[r2SCAN + spin-orbit coupling] tetragonal Cs₂SrI₂Cl₂ (I4/mmm): spin-splitting energy ΔE (VB) = 0.00 meV, k-linear spin-splitting coefficient of the valence band = 0.00 eV Å, SOC-induced conduction-band spin splitting = 0.00 meV, CB spin-splitting coefficient α = 0.00 eV Å
[r2SCAN + spin-orbit coupling] rhombohedral CsYTe₂ (R-3m): spin-splitting energy ΔE (VB) = 0.00 meV, k-linear spin-splitting coefficient of the valence band = 0.00 eV Å, SOC-induced conduction-band spin splitting = 0.00 meV, CB spin-splitting coefficient α = 0.00 eV Å
[r2SCAN + spin-orbit coupling] triclinic Y₃AuS₆ (P-1): spin-splitting energy ΔE (VB) = 0.00 meV, k-linear spin-splitting coefficient of the valence band = 0.00 eV Å, SOC-induced conduction-band spin splitting = 0.00 meV, CB spin-splitting coefficient α = 0.00 eV Å
[r2SCAN + spin-orbit coupling] tetragonal Sr₃Sc₂O₅Br₂ (I4/mmm): spin-splitting energy ΔE (VB) = 0.00 meV, k-linear spin-splitting coefficient of the valence band = 0.00 eV Å, SOC-induced conduction-band spin splitting = 0.00 meV, CB spin-splitting coefficient α = 0.00 eV Å
[r2SCAN + spin-orbit coupling] triclinic C₂₂H₂₈Br₂N₄O₂PdS₂ (P-1): spin-splitting energy ΔE (VB) = 0.00 meV, k-linear spin-splitting coefficient of the valence band = 0.00 eV Å, SOC-induced conduction-band spin splitting = 0.00 meV, CB spin-splitting coefficient α = 0.00 eV Å
[r2SCAN + spin-orbit coupling] tetragonal PbZnBr₄ (I4₁/amd): spin-splitting energy ΔE (VB) = 0.00 meV, k-linear spin-splitting coefficient of the valence band = 0.00 eV Å, SOC-induced conduction-band spin splitting = 0.00 meV, CB spin-splitting coefficient α = 0.00 eV Å
[r2SCAN + spin-orbit coupling] triclinic Na₂MoF₈ (P1): spin-splitting energy ΔE (VB) = 0.00 meV, SOC-induced conduction-band spin splitting = 0.00 meV
[r2SCAN + spin-orbit coupling] rhombohedral SrNiF₆ (R-3): spin-splitting energy ΔE (VB) = 0.00 meV, k-linear spin-splitting coefficient of the valence band = 0.00 eV Å, SOC-induced conduction-band spin splitting = 0.00 meV, CB spin-splitting coefficient α = 0.00 eV Å
[r2SCAN + spin-orbit coupling] rhombohedral ordered MgTe₀.₅Se₀.₅ (R3m): spin-splitting energy ΔE (VB) = 0.00 meV, SOC-induced conduction-band spin splitting = 0.00 meV
[r2SCAN + spin-orbit coupling] monoclinic La₄MgTe₇ (Cm): spin-splitting energy ΔE (VB) = 7 meV, k-linear spin-splitting coefficient of the valence band = 0.17 eV Å, SOC-induced conduction-band spin splitting = 0.00 meV
[r2SCAN + spin-orbit coupling] Ba(ClO3)2 (Fdd2): spin-splitting energy ΔE (VB) = 1 meV, SOC-induced conduction-band spin splitting = 0.00 meV, CB spin-splitting coefficient α = 0.08 eV Å
[r2SCAN + spin-orbit coupling] tetragonal distrontium stannate (P4₂/ncm): spin-splitting energy ΔE (VB) = 0.00 meV, k-linear spin-splitting coefficient of the valence band = 0.00 eV Å, SOC-induced conduction-band spin splitting = 0.00 meV, CB spin-splitting coefficient α = 0.00 eV Å
[r2SCAN + spin-orbit coupling] monoclinic AlAsSe₃ (C2/m): spin-splitting energy ΔE (VB) = 0.00 meV, k-linear spin-splitting coefficient of the valence band = 0.00 eV Å, SOC-induced conduction-band spin splitting = 0.00 meV, CB spin-splitting coefficient α = 0.00 eV Å
[r2SCAN + spin-orbit coupling] orthorhombic LiBi₃O₄Br₂ (Amm2): spin-splitting energy ΔE (VB) = 7 meV, SOC-induced conduction-band spin splitting = 210 meV, CB spin-splitting coefficient α = 1.5 eV Å
[r2SCAN + spin-orbit coupling] pseudowollastonite-type BaGeO3 (C2/c): spin-splitting energy ΔE (VB) = 0.00 meV, k-linear spin-splitting coefficient of the valence band = 0.00 eV Å, SOC-induced conduction-band spin splitting = 0.00 meV, CB spin-splitting coefficient α = 0.00 eV Å
[r2SCAN + spin-orbit coupling] LiScIn4S8 (R3m): spin-splitting energy ΔE (VB) = 0.00 meV, SOC-induced conduction-band spin splitting = 0.00 meV
[r2SCAN + spin-orbit coupling] KY3F10 (Fm-3m): spin-splitting energy ΔE (VB) = 0.00 meV, k-linear spin-splitting coefficient of the valence band = 0.00 eV Å, SOC-induced conduction-band spin splitting = 0.00 meV, CB spin-splitting coefficient α = 0.00 eV Å
[r2SCAN + spin-orbit coupling] orthorhombic InAlS₃ (Cmc2₁): spin-splitting energy ΔE (VB) = 6 meV, SOC-induced conduction-band spin splitting = 0.00 meV
[r2SCAN + spin-orbit coupling] Al2Si4O10(O2) (P-1): spin-splitting energy ΔE (VB) = 0.00 meV, k-linear spin-splitting coefficient of the valence band = 0.00 eV Å, SOC-induced conduction-band spin splitting = 0.00 meV, CB spin-splitting coefficient α = 0.00 eV Å
[r2SCAN + spin-orbit coupling] rhombohedral Na₂Nb₂MoS₆ (R32): spin-splitting energy ΔE (VB) = 1 meV, SOC-induced conduction-band spin splitting = 38 meV
[r2SCAN + spin-orbit coupling] BaO2 (Pnma): spin-splitting energy ΔE (VB) = 0.00 meV, k-linear spin-splitting coefficient of the valence band = 0.00 eV Å, SOC-induced conduction-band spin splitting = 0.00 meV, CB spin-splitting coefficient α = 0.00 eV Å
[r2SCAN + spin-orbit coupling] triclinic C₅H₉N₃S (P-1): spin-splitting energy ΔE (VB) = 0.00 meV, k-linear spin-splitting coefficient of the valence band = 0.00 eV Å, SOC-induced conduction-band spin splitting = 0.00 meV, CB spin-splitting coefficient α = 0.00 eV Å
[r2SCAN + spin-orbit coupling] trigonal Pa(SO₄)₂F (P-3m1): spin-splitting energy ΔE (VB) = 0.00 meV, k-linear spin-splitting coefficient of the valence band = 0.00 eV Å, SOC-induced conduction-band spin splitting = 0.00 meV, CB spin-splitting coefficient α = 0.00 eV Å
[r2SCAN + spin-orbit coupling] ZnTiSb2O6 (P1): spin-splitting energy ΔE (VB) = 9 meV, SOC-induced conduction-band spin splitting = 0.00 meV, CB spin-splitting coefficient α = 0.09 eV Å
[r2SCAN + spin-orbit coupling] Na2LiRhH4 (Cmcm): spin-splitting energy ΔE (VB) = 0.00 meV, k-linear spin-splitting coefficient of the valence band = 0.00 eV Å, SOC-induced conduction-band spin splitting = 0.00 meV, CB spin-splitting coefficient α = 0.00 eV Å
[r2SCAN + spin-orbit coupling] cubic NaIn₂GaF₆ (Fm-3m): spin-splitting energy ΔE (VB) = 0.00 meV, k-linear spin-splitting coefficient of the valence band = 0.00 eV Å, SOC-induced conduction-band spin splitting = 0.00 meV, CB spin-splitting coefficient α = 0.00 eV Å
[r2SCAN + spin-orbit coupling] Cs3PdBr5 (P4/mbm): spin-splitting energy ΔE (VB) = 0.00 meV, k-linear spin-splitting coefficient of the valence band = 0.00 eV Å, SOC-induced conduction-band spin splitting = 0.00 meV, CB spin-splitting coefficient α = 0.00 eV Å
[r2SCAN + spin-orbit coupling] orthorhombic Na₂LaReN₄ (Pmn2₁): spin-splitting energy ΔE (VB) = 2 meV, SOC-induced conduction-band spin splitting = 84 meV
[r2SCAN + spin-orbit coupling] monoclinic Tl₂SiS₃ (C2/m): spin-splitting energy ΔE (VB) = 0.00 meV, k-linear spin-splitting coefficient of the valence band = 0.00 eV Å, SOC-induced conduction-band spin splitting = 0.00 meV, CB spin-splitting coefficient α = 0.00 eV Å
[r2SCAN + spin-orbit coupling] trigonal PdThTe₂ (P3m1): spin-splitting energy ΔE (VB) = 26 meV, k-linear spin-splitting coefficient of the valence band = 0.33 eV Å, SOC-induced conduction-band spin splitting = 29 meV
[r2SCAN + spin-orbit coupling] HgNO2 (P21/c): spin-splitting energy ΔE (VB) = 0.00 meV, k-linear spin-splitting coefficient of the valence band = 0.00 eV Å, SOC-induced conduction-band spin splitting = 0.00 meV, CB spin-splitting coefficient α = 0.00 eV Å
[r2SCAN + spin-orbit coupling] tetragonal RbMgHF₂ (P4/mmm): spin-splitting energy ΔE (VB) = 0.00 meV, k-linear spin-splitting coefficient of the valence band = 0.00 eV Å, SOC-induced conduction-band spin splitting = 0.00 meV, CB spin-splitting coefficient α = 0.00 eV Å